First-principles data

Q: What does RPBE on rescaled r²SCAN geometries give for phosphorus trapped by the tungsten vacancy in WC (tungsten carbide) [P-6m2] (remark: not checked against measurements; the small cell strains the interstitial, raising its energy)?
A: The log₁₀ cv for 50% P trapping at 100 °C (cv in vacancies per host atom) is -87.1, the log₁₀ cv for 50% P trapping at 400 °C (cv in vacancies per host atom) is -48.6 and the log₁₀ cv for 50% P trapping at 800 °C (cv in vacancies per host atom) is -30.7.

Q: What does HSE06 hybrid DFT give for zinc replacing gallium neighboring cadmium replacing gallium in wurtzite gallium(III) nitride (charge -1, spin 1/2, about C1 symmetry, nucleus: N with 3 Ga at 1.92 to 1.93 Å and 1 Zn at 2.02 Å, 3.07 Å from the atom with the most spin) (remark: the sign means little, as η is near 1)?
A: The ¹⁴N nuclear quadrupole coupling constant is -0.34 MHz and the η is 0.99.

Q: What does ωB97M-V/SMD//B3LYP-D4 give for the wet-etch step in which HF in water breaks the Zr-O bond of the ZrO2 cluster model Zr(OH)3-OZr(OH)3 (explicit solvation by 6 further H2O, 1 mol dm⁻³ etchant, mechanism in which the metal first coordinates the new ligand) (remark: this method missed its lab check; the vibrations don't confirm a saddle; the metal has fewer neighbors than in many solids, so may react far more easily than its film; the metal may hold too few waters; ωB97M-V's barriers on metals are below measured ones; forms with a further bridge, which can be much lower, were left out)?
A: The Δ‡G at 25 °C (greatest increase from the reactants or any preceding local minimum) is 46.4 kJ/mol and the decadic logarithm of the Eyring–Polanyi rate per bond in s⁻¹ at 25 °C with etchant at 1 mol dm⁻³ is 4.7.

Task: estimate the r2SCAN meta-GGA result for the Si-terminated CoSi2(111)/Ti(0001) coincidence interface containing interstitial C (7:12 surface-cell matching with a 10.9° twist, titanium strained in plane by -2.2% and -2.2%, one interstitial solute per 0.86 nm² at its most stable site) (remark: not checked against measurements; an idealized interface, with no sites tried inside the Ti; the partner has distorted; it's nearly two separate defects in one place; it has slipped into the other material's first layer; the host has moments that may be an artifact; the interface was relaxed in a higher electronic state).
Answer: segregation energy from its most stable form, which pushes one Co off its site into an interstice, in bulk CoSi2 (negative if bound) -4.46 eV

Q: What does harmonic transition-state theory on r²SCAN+rVV10//rev-vdW-DF2 give for CH3OH* → CH2OH* + H* on Ru(0001) precovered with 5.9 CO/nm² (slab cell with a surface area of 1.02 nm²) (remark: the same calculation in rev-vdW-DF2 missed its lab check on clean surfaces' barriers)?
A: The log10 kf(200 °C) in s⁻¹ is 5.2, the log10 kf(300 °C) in s⁻¹ is 6.5, the log10 kf(400 °C) in s⁻¹ is 7.3 and the log10 of the reverse rate coefficient in s⁻¹ per surface site at 300 °C, for unit coverages of the reacting species is 4.6.

Q: What does rev-vdW-DF2 give for the reaction Ti(N(CH3)2)2Cl* → Ti(N(CH3)2)2* + Cl* on Si/Ti-terminated Ti5Si3(0001) (remark: this method puts whole depositions too far uphill; the program warned about an electronic state)?
A: The energy change of the surface reaction, each species adsorbed on its own is -0.44 eV.

Task: estimate the r2SCAN meta-GGA result for an O atom (bonded to 1 In and 3 Zn; 3.40 Å from the defect) at an O vacancy (charge +2; the missing O was bonded to 1 In and 3 Zn; nearest metals Zn at 2.5 Å, In at 2.8 Å, Zn at 2.9 Å, Zn at 3.0 Å and Zn at 3.1 Å) in In-Zn-O in the amorphous phase (In:Zn at. ratio 1:2) (remark: such values missed their lab check; a learned potential made the glass).
Answer: ¹⁷O quadrupolar coupling constant C_Q 1.95 MHz and quadrupole asymmetry parameter η 0.56

Task: estimate the r²SCAN with HSE06 band edges result for Se on O's site in alpha-quartz GeO2 [P3121] (remark: a charge may not be stable; the host's gap may be too narrow).
Answer: charge-state transition level (2+/+) referenced to the VBM 1.42 eV and charge-state transition level (2+/+) under the CBM 4.07 eV

Task: estimate the binary-encounter-Bethe (BEB) theory on G0W0 levels//ωB97X-D3(BJ) result for gaseous BMe(AsH3) (name: (arsine)(methyl)boron) (remark: not checked against measurements; a ground state's spin is unsure).
Answer: 70 eV total electron ionisation (EI) cross-section 11.4 Å², 100 eV total electron ionisation (EI) cross-section 10.6 Å², 200 eV total electron ionisation (EI) cross-section 7.88 Å², 500 eV total electron ionisation (EI) cross-section 4.40 Å² and 1000 eV total electron ionisation (EI) cross-section 2.61 Å²

Task: estimate the HISS + one-dimensional multiphonon theory with HSE06 coupling result for cobalt replacing boron in BN (boron nitride) [F-43m] (spin state with total moment 2 μB for defect charge 0 and 3 μB for defect charge -1) (remark: from an extrapolated curve; other routes probably dominate; such values missed their lab check badly, and real capture can be far faster).
Answer: direct multiphonon hole capture cross-section at 300 K, charge state -1 1.2e-19 cm²

Q: What does ωB97X-D3(BJ) give for the exchange reaction SiH(OCH3)3(g) + SiH4(g) → SiH2(OCH3)2(g) + SiH3OCH3(g)?
A: The ΔSr(T = 298 K, P = 1 bar) is 22.4 J/(mol K) and the zero-point energy correction to the reaction enthalpy is 3.4 kJ/mol.

Q: What does B2GP-PLYP-D3(BJ)//ωB97X-D3(BJ) give for the gas-phase dissociative electron attachment e⁻ + Pt(OH)(acac) → Pt(acac) + OH⁻ (acac: acetylacetonato) (remark: not checked against measurements)?
A: The thermochemical threshold Eth(0 K) is 1.87 eV.